First-principles data

| Compound | System | Functional | Remark | Result |
|---|---|---|---|---|
| Ru thermal ALD on Ru(0001) with Ru(CO)5 as the precursor and N2H4 as the co-reactant | doses: 10 Pa for 2 s then 100 Pa for 10 s, with 5 s purges | a mean-field microkinetic model on r²SCAN+rVV10//rev-vdW-DF2 (worse than guessing on published processes) | this model missed its lab check; the model has no sink for the precursor's carbon, so any that stays limits growth; unlimited, CVD-like growth from an endless supply of gas | net GPC (Ru, 100 °C) 1.9 atoms/nm²; net GPC (Ru, 200 °C) 210 atoms/nm² |
| RuSi deposition on (110)-oriented, Ru/Si-terminated CsCl-type RuSi by thermal ALD with RuF5 dosed before Si2H6 | doses: 10 Pa for 2 s then 100 Pa for 10 s, with 5 s purges | a mean-field microkinetic model on r²SCAN+rVV10//rev-vdW-DF2 (worse than guessing on published processes) | this model missed its lab check; saturation is unsure, as dense layers rebuild the surface; self-limited growth, off the film's composition | net GPC (Ru, 100 °C) 5.6 atoms/nm²; net GPC (Si, 100 °C) 0.00 atoms/nm² |